Q: What does LDA give for TiWZn6 (P4/mmm) (+1% biaxial strain in the (001) plane)?
A: The length of lattice vector a is 3.812 angstrom, the length of lattice vector c is 7.543 angstrom, the calculated density is 9.455 g/cm3, the average nearest-neighbor distance is 2.681 angstrom, the minimum first-shell coordination distance d_min of Zn is 2.680 angstrom and the maximum first-shell Zn–neighbour separation r_max is 2.695 angstrom.

Q: What does PBEsol give for wurtzite MgO ((11-20)-plane biaxial strain: -3%)?
A: The length of lattice vector a is 3.258 angstrom, the length of lattice vector c is 4.865 angstrom, the calculated density is 2.901 g/cm3, the average nearest-neighbor distance is 1.960 angstrom, the minimum first-shell coordination distance d_min of Mg is 1.960 angstrom and the maximum first-shell Mg–neighbour separation r_max is 1.993 angstrom.
Measurements on unstrained MgO (periclase, Fm-3m) find a density of 3.57 g/cm³ (ceramic, 298 K).